| compound | system | theory | remark | result |
|---|---|---|---|---|
| amorphous In-Zn oxide (In:Zn = 1:3) | O atom (bonded to 4 Zn; 3.27 Å from the defect) at interstitial H (charge -1; as a hydroxyl; nearest metals Zn at 2.4 Å, Zn at 2.9 Å, In at 2.9 Å, Zn at 2.9 Å and In at 3.0 Å) | HSE06 on r2SCAN geometries | such values missed their lab check; a learned potential made the glass; it may ionize in a larger cell; metals trap two of the electrons, and in HSE06 such forms are almost never as stable as charge +1; includes a lasting rearrangement of the glass | ¹⁷O C_Q 1.71 MHz |
| amorphous In-Zn mixed oxide with a molar In-to-Zn ratio of 5:1 | O atom (bonded to 2 In and 2 Zn; 3.45 Å from the defect) at interstitial H (charge -1; as a hydroxyl; nearest metals Zn at 2.2 Å, In at 2.4 Å, In at 2.5 Å, In at 2.7 Å and In at 3.1 Å) | r2SCAN meta-GGA | such values missed their lab check; a learned potential made the glass; the structure isn't a minimum in HSE06; it may ionize in a larger cell; metals trap two of the electrons, and in HSE06 such forms are almost never as stable as charge +1; includes a lasting rearrangement of the glass | ¹⁷O C_Q 2.45 MHz; quadrupolar asymmetry 0.56 |
| amorphous In-Ga-Zn oxide (In:Ga:Zn = 2:3:1) | O atom (bonded to 2 Ga; 3.41 Å from the defect) at interstitial H (charge -1; as a hydroxyl; nearest metals Ga at 2.5 Å, In at 2.7 Å, In at 2.8 Å, In at 3.0 Å and Ga at 3.0 Å) | r2SCAN meta-GGA | such values missed their lab check; a learned potential made the glass; it may ionize in a larger cell; metals trap two of the electrons, and in HSE06 such forms are almost never as stable as charge +1 | ¹⁷O C_Q -5.70 MHz; quadrupolar asymmetry 0.49 |
| amorphous Ga-Zn oxide (Ga:Zn = 1:1) | O atom (bonded to 2 Ga and 1 Zn; 3.21 Å from the defect) at an O vacancy holding two H (charge +2; as one H on metal and a hydroxyl; the missing O was bonded to 1 Ga and 2 Zn; nearest metals Ga at 1.7 Å, Zn at 2.1 Å, Zn at 2.1 Å, Zn at 2.9 Å and Zn at 3.8 Å) | HSE06 on r2SCAN geometries | such values missed their lab check; a learned potential made the glass | ¹⁷O C_Q 4.97 MHz |
| amorphous 2:1:3 indium-gallium-zinc oxide | O atom (bonded to 1 In, 1 Ga and 2 Zn; 3.85 Å from the defect) at an O vacancy holding two H (charge +2; as one H on metal and a hydroxyl; the missing O was bonded to 4 In; nearest metals In at 2.2 Å, In at 2.2 Å, In at 2.5 Å, Zn at 3.0 Å and In at 3.1 Å) | HSE06 on r2SCAN geometries | such values missed their lab check; a learned potential made the glass; includes a lasting rearrangement of the glass | ¹⁷O C_Q -3.12 MHz |
| amorphous Ga-Zn mixed oxide with a molar Ga-to-Zn ratio of 1:5 | O atom (bonded to 4 Zn; 2.83 Å from the defect) at an O vacancy (charge +2; the missing O was bonded to 4 Zn; nearest metals Zn at 2.1 Å, Zn at 2.4 Å, Zn at 2.5 Å, Zn at 2.5 Å and Zn at 3.0 Å) | HSE06 on r2SCAN geometries | such values missed their lab check; a learned potential made the glass | ¹⁷O C_Q 1.72 MHz |
| amorphous In-Ga mixed oxide with a molar In-to-Ga ratio of 3:1 | O atom (bonded to 3 In at 2.04 to 2.09 Å), defect-free, quenched sample 8 | r2SCAN with semicore states | such values missed their lab check; a learned potential made the glass | ¹⁷O C_Q 5.18 MHz |
| amorphous In-Zn oxide (In:Zn = 1:2) | O atom (bonded to 4 Zn; 3.06 Å from the defect) at an O vacancy holding one H (charge +1; as H on metal; the missing O was bonded to 1 In and 3 Zn; nearest metals Zn at 1.9 Å, Zn at 1.9 Å, In at 2.4 Å, Zn at 2.8 Å and In at 3.0 Å) | LAK on r2SCAN geometries | such values missed their lab check; a learned potential made the glass; includes a lasting rearrangement of the glass | ¹⁷O C_Q 1.62 MHz |
| amorphous 1:2:1 indium-gallium-zinc oxide | O atom (bonded to 2 Ga and 2 Zn; 3.30 Å from the defect) at an O vacancy (charge 0; the missing O was bonded to 2 Ga and 1 Zn; nearest metals Zn at 1.6 Å, Ga at 1.7 Å, Ga at 2.3 Å, Ga at 2.8 Å and Zn at 3.7 Å) | HSE06 on r2SCAN geometries | such values missed their lab check; a learned potential made the glass | ¹⁷O C_Q 3.59 MHz |
| amorphous Ga-Zn oxide (Ga:Zn = 1:2) | O atom (bonded to 1 Ga and 3 Zn; 3.79 Å from the defect) at interstitial H (charge -1; as a hydroxyl; nearest metals Zn at 2.3 Å, Zn at 2.4 Å, Zn at 2.6 Å, Zn at 2.7 Å and Ga at 3.0 Å) | LAK on r2SCAN geometries | such values missed their lab check; a learned potential made the glass; metals trap two of the electrons, and in HSE06 such forms are almost never as stable as charge +1; includes a lasting rearrangement of the glass | ¹⁷O C_Q 1.89 MHz |
| amorphous InGaZnO4 | O atom (bonded to 1 In, 1 Ga and 1 Zn; 3.30 Å from the defect) at an O vacancy (charge +2; the missing O was bonded to 1 In, 1 Ga and 2 Zn; nearest metals Zn at 2.2 Å, Zn at 2.4 Å, Ga at 2.5 Å, In at 2.6 Å and Ga at 3.5 Å) | r2SCAN meta-GGA | such values missed their lab check; a learned potential made the glass; the sign means little, as η is near 1 | ¹⁷O C_Q 5.11 MHz; quadrupolar asymmetry 0.91 |
| amorphous Ga-Zn mixed oxide with a molar Ga-to-Zn ratio of 2:1 | O atom (bonded to 3 Ga; 3.82 Å from the defect) at interstitial H (charge -1; as H on metal; nearest metals Ga at 1.6 Å, Zn at 1.8 Å, Ga at 3.0 Å, Ga at 3.1 Å and Ga at 3.2 Å) | HSE06 on r2SCAN geometries | such values missed their lab check; a learned potential made the glass; usually not the lowest form at this charge; includes a lasting rearrangement of the glass | ¹⁷O C_Q 6.45 MHz |
| amorphous In-Ga mixed oxide with a molar In-to-Ga ratio of 1:5 | O atom (bonded to 3 Ga; 3.15 Å from the defect) at an O vacancy with two H 3.9 and 4.1 Å away (charge 0; as two H on metals; the missing O was bonded to 3 Ga; the metals nearest to the vacant site are Ga at 2.1 Å, Ga at 2.1 Å, Ga at 2.8 Å, Ga at 2.9 Å and Ga at 2.9 Å) | r2SCAN meta-GGA | such values missed their lab check; a learned potential made the glass; includes a lasting rearrangement of the glass | ¹⁷O C_Q 5.08 MHz; quadrupolar asymmetry 0.74 |
| amorphous In-Zn oxide (In:Zn = 2:1) | O atom (bonded to 2 In and 1 Zn at 1.93 to 2.12 Å) (the higher in coupling of 2 such), defect-free, quenched sample 8 | r2SCAN with semicore states | such values missed their lab check; a learned potential made the glass | ¹⁷O C_Q 4.82 MHz |
| amorphous 1:4:1 indium-gallium-zinc oxide | O atom (bonded to 2 Ga and 1 Zn at 1.82 to 2.22 Å), defect-free, quenched sample 5 | LAK on r2SCAN geometries | such values missed their lab check; a learned potential made the glass; the sign means little, as η is near 1 | ¹⁷O C_Q 5.27 MHz |
| amorphous 1:3:6 indium-gallium-zinc oxide | O atom (bonded to 2 In and 2 Zn; 2.40 Å from the defect) at an O vacancy holding one H (charge +1; as H on metal; the missing O was bonded to 1 Ga and 3 Zn; nearest metals Ga at 1.7 Å, Zn at 2.0 Å, Zn at 2.1 Å, Zn at 2.6 Å and Zn at 3.4 Å) | HSE06 on r2SCAN geometries | such values missed their lab check; a learned potential made the glass | ¹⁷O C_Q 1.50 MHz |
| amorphous 1:1:4 indium-gallium-zinc oxide | O atom (bonded to 4 Zn; 2.62 Å from the defect) at an O vacancy holding one H (charge -1; as H on metal; the missing O was bonded to 1 In and 2 Zn; nearest metals Zn at 1.6 Å, Zn at 1.8 Å, In at 1.8 Å, Zn at 2.8 Å and In at 2.9 Å) | r2SCAN meta-GGA | such values missed their lab check; a learned potential made the glass; metals trap two of the electrons, and in HSE06 such forms are almost never as stable as charge +1 | ¹⁷O C_Q 1.32 MHz; quadrupolar asymmetry 0.45 |
| amorphous In-Ga mixed oxide with a molar In-to-Ga ratio of 1:2 | O atom (bonded to 2 In and 2 Ga; to 2 In and 1 Ga without the defect; 2.57 Å from the defect) at an O vacancy (charge 0; the missing O was bonded to 1 In and 3 Ga; nearest metals Ga at 1.6 Å, Ga at 1.7 Å, Ga at 2.3 Å, In at 2.7 Å and Ga at 3.2 Å) | r2SCAN meta-GGA | such values missed their lab check; a learned potential made the glass | ¹⁷O C_Q -2.91 MHz; quadrupolar asymmetry 0.66 |
| amorphous In-Ga-Zn oxide (In:Ga:Zn = 5:1:3) | O atom (bonded to 2 In and 2 Zn; 3.24 Å from the defect) at interstitial H (charge -1; as H on metal; nearest metals Zn at 1.7 Å, In at 1.9 Å, Zn at 2.5 Å, Ga at 2.9 Å and In at 3.2 Å) | r2SCAN meta-GGA | such values missed their lab check; a learned potential made the glass; usually not the lowest form at this charge | ¹⁷O C_Q 2.81 MHz; quadrupolar asymmetry 0.14 |
| amorphous 1:1:2 indium-gallium-zinc oxide | O atom (bonded to 1 In, 1 Ga and 1 Zn at 1.86 to 2.07 Å), defect-free, quenched sample 7 | r2SCAN with semicore states | such values missed their lab check; a learned potential made the glass | ¹⁷O C_Q 3.27 MHz |
| amorphous 3:2:1 indium-gallium-zinc oxide | O atom (bonded to 1 Ga and 3 Zn; 2.69 Å from the defect) at an O vacancy (charge 0; the missing O was bonded to 1 In, 1 Ga and 2 Zn; nearest metals In at 1.7 Å, Zn at 1.9 Å, Zn at 2.2 Å, Ga at 2.6 Å and In at 3.6 Å) | r2SCAN meta-GGA | such values missed their lab check; a learned potential made the glass; includes a lasting rearrangement of the glass | ¹⁷O C_Q -2.77 MHz; quadrupolar asymmetry 0.35 |
| amorphous In-Ga mixed oxide with a molar In-to-Ga ratio of 1:1 | O atom (bonded to 3 In and 1 Ga; to 2 In and 1 Ga without the defect; 3.05 Å from the defect) at an O vacancy with one H 3.4 Å away (charge -1; as H on metal; the missing O was bonded to 3 In and 1 Ga; the metals nearest to the vacant site are In at 1.5 Å, In at 2.0 Å, Ga at 2.2 Å, In at 3.3 Å and Ga at 3.6 Å) | LAK on r2SCAN geometries | such values missed their lab check; a learned potential made the glass; metals trap two of the electrons, and in HSE06 such forms are almost never as stable as charge +1 | ¹⁷O C_Q -1.97 MHz |
| amorphous 3:1:1 indium-gallium-zinc oxide | O atom (bonded to 3 In; 3.66 Å from the defect) at an O vacancy holding one H (charge -1; as H on metal; the missing O was bonded to 2 In and 2 Zn; nearest metals Zn at 1.9 Å, In at 2.2 Å, In at 2.3 Å, Zn at 2.3 Å and Zn at 3.0 Å) | r2SCAN meta-GGA | such values missed their lab check; a learned potential made the glass; it may ionize in a larger cell; metals trap two of the electrons, and in HSE06 such forms are almost never as stable as charge +1 | ¹⁷O C_Q 5.68 MHz; quadrupolar asymmetry 0.48 |
| amorphous Ga-Zn oxide (Ga:Zn = 5:1) | O atom (bonded to 3 Ga; 3.22 Å from the defect) at an O vacancy (charge +2; the missing O was bonded to 3 Ga; nearest metals Ga at 1.9 Å, Ga at 2.2 Å, Ga at 2.3 Å, Ga at 3.0 Å and Ga at 3.5 Å) | LAK on r2SCAN geometries | such values missed their lab check; a learned potential made the glass | ¹⁷O C_Q 6.17 MHz |
| amorphous In2O3 | O atom (bonded to 3 In; 3.75 Å from the defect) at interstitial H (charge -1; as a hydroxyl; nearest metals In at 2.5 Å, In at 2.6 Å, In at 2.6 Å, In at 2.7 Å and In at 3.0 Å) | r2SCAN meta-GGA | such values missed their lab check; a learned potential made the glass; it may ionize in a larger cell; metals trap two of the electrons, and in HSE06 such forms are almost never as stable as charge +1; includes a lasting rearrangement of the glass | ¹⁷O C_Q 5.34 MHz; quadrupolar asymmetry 0.60 |
| amorphous Ga2O3 | O atom (bonded to 3 Ga at 1.84 to 1.94 Å) (the highest in coupling of 3 such), defect-free, quenched sample 7 | r2SCAN with semicore states | such values missed their lab check; a learned potential made the glass | ¹⁷O C_Q 6.95 MHz |
| amorphous In-Ga oxide (In:Ga = 2:1) | O atom (bonded to 2 In and 1 Ga; 3.67 Å from the defect) at interstitial H (charge +1; as a hydroxyl; nearest metals In at 2.6 Å, Ga at 2.6 Å, In at 2.7 Å, In at 2.8 Å and In at 3.5 Å) | LAK on r2SCAN geometries | such values missed their lab check; a learned potential made the glass; the sign means little, as η is near 1 | ¹⁷O C_Q -5.69 MHz |